Computed values

r2SCAN+rVV10 run on Lu2O2Se (space group P63/mmc) finished: energy of formation = -3.41 eV/atom
r²SCAN run on Mg9W12O2H2S24I4Cl12 (space group #143) finished: energy of formation = -1.34 eV/atom
r²SCAN run on Ti2VN3 (space group C2/m) finished: largest atomic moment = 1.39 μB, magnetisation = 0.00 T, size of the spin polarisation at Fermi level = 0.00 %, lead of parallel spins over the best other order = -73 meV per magnetic atom
HSE run on LiThSnP3 (space group P-3m1) finished: calculated least direct gap = 0.89 eV, calculated band gap with spin-orbit coupling = 0.83 eV
r²SCAN run on Ti6C2N3 (space group #12) finished: energy of formation = -1.54 eV/atom
HSE run on CdSnN2 (space group Pna21) finished: calculated band gap = 0.86 eV
r²SCAN run on Co2OsGe2As4 (space group P21/c), (100) surface, no spin finished: surface energy = 1.23 J/m2
r²SCAN run on BaNi2(AsO4)2 (space group R-3), neutral O vacancy, O-rich finished: defect formation energy = 2.35 eV
GGA-PBEsol run on Nb14Cs5O20 (space group #139) finished: volume = 15.3 Å³/atom
LDA run on Bi14Au14Ba13 (space group #147), compare: mixture finished: volume in LDA = 31.34 Å³ per atom, formation energy in LDA = -0.750 eV per atom
r²SCAN run on Ga8Os3Y3 (space group #221) finished: calculated band gap = 0.00 eV
r2SCAN+rVV10 run on Be3ZnCd4S8 (space group #1) finished: calculated band gap = 2.75 eV
GGA-PBEsol run on Ta4W18SbP (space group P4mm) finished: density = 18.00 g/cm³, energy above competing phases = 78 meV/atom, states at Fermi level = 0.39 per eV per atom
HSE run on Al2C3N6 (space group #167) finished: calculated band gap = 4.18 eV
r²SCAN run on Nb8Si11As5 (space group Pmm2), (001) surface finished: surface energy = 1.08 J/m2
r²SCAN run on RuV2 (space group #139), (114) facet finished: surface energy = 3.33 J/m2